Crystal; Space group; Case; experiment; Functional; Remark; Result
orthorhombic Ca2Ga2O5; Ima2; -1.2% uniaxial deformation along [010]; -; HSEsol; -; "calculated minimum direct band gap 3.925 eV; median energy of optical excitations 10.82 eV"
hexagonal Bi2Ge3O9; P63/m; -1.2% biaxial strain parallel to (11-20); -; HSE06+D3(BJ); -; calculated minimum direct band gap 4.454 eV
rhombohedral MgCd4S2Se3; R3m; -; -; GW (G0W0 from r2SCAN); -; calculated minimum direct band gap 1.910 eV
orthorhombic Y5Ga3N8; C222; -; -; HSE06; -; "calculated minimum direct band gap 2.186 eV; hole conductivity effective mass (directional harmonic mean) 0.454 m0; median energy of optical excitations 6.501 eV"
orthorhombic KCs3I4; Cmmm; -; -; r2SCAN; -; calculated minimum direct band gap 4.403 eV
trigonal Cd3Zn5S6Te2; P3m1; -; -; rev-vdW-DF2; -; calculated minimum direct band gap 0.191 eV
rhombohedral Al7Sb5As2; R3m; pressure: 3 GPa; -; HSE06; -; calculated minimum direct band gap 1.259 eV
cubic BeZn3S4; P-43m; -; -; r2SCAN; -; calculated minimum direct band gap 3.408 eV
tetragonal In4AsSb3; I-42m; -; -; HSE06; -; calculated minimum direct band gap 0.258 eV
rhombohedral Hg3S2Se; R3m; with the lattice vectors of Cd3S2Se; -; r2SCAN0; -; calculated minimum direct band gap 0.899 eV
triclinic C28H14F2N4; P-1; -; -; rev-vdW-DF2; -; calculated minimum direct band gap 0.239 eV
CsMnSb; P4/nmm; -; -; GW (G0W0 from HSE06); -; calculated minimum direct band gap 1.338 eV
trigonal Na2BeGeAs2; P3m1; -; -; PBEsol; -; calculated minimum direct band gap 1.002 eV
monoclinic HfGeO4; Cm; -; -; GW (G0W0 from PBEsol); -; calculated minimum direct band gap 5.151 eV
wurtzite InN; P63mc; +2.25% biaxial strain in the (0001) plane, other dimensions held; unstrained InN (wurtzite, P63mc): band gap = 0.7 eV (298 K, approximate); r2SCAN; doubtful: the gap is so narrow that the bands may be crossed or inverted; calculated minimum direct band gap 0.054 eV
Ga5P2AsSb2; Imm2; -; -; r2SCAN+D3(BJ); -; calculated minimum direct band gap 0.612 eV
Zn2SiO4; I-42d; -2% uniaxial strain along [001]; unstrained Zn2SiO4 (willemite, R-3): band gap = 5.4 eV; PBEsol; -; calculated minimum direct band gap 2.829 eV
orthorhombic CdZn4S2Se3; Imm2; -2% biaxial strain parallel to (100); -; TM; -; calculated minimum direct band gap 1.424 eV
monoclinic Lu2AlNbO7; Cm; +1.6% equibiaxial strain in (001), other strain components zero; -; HSE06@PBE; -; calculated minimum direct band gap 6.215 eV
PbCdSTe; R3m; +3% biaxial strain in the (0001) plane; -; HSEsol; -; calculated minimum direct band gap 0.995 eV
monoclinic Ga8AsP3Sb4; C2; with the lattice vectors of Al8AsP3Sb4; -; HSE06; -; calculated minimum direct band gap 1.314 eV
monoclinic C2H9N4O4P; Cc; pressure: 3 GPa; -; revPBE0; -; calculated minimum direct band gap 7.283 eV
monoclinic Bi2WO6; C2/m; -1.5% uniaxial deformation along [010]; -; PBEsol; -; calculated minimum direct band gap 2.174 eV
orthorhombic ScAgHfS4; Imma; -3% uniaxial deformation along [010]; -; PBEsol; -; calculated minimum direct band gap 0.500 eV